With DFT (PBEsol), we obtain for rhombohedral NaNCO [R3m] (+1.5% biaxial strain in the (0001) plane, other dimensions held) a computed smallest direct gap of 4.535 eV.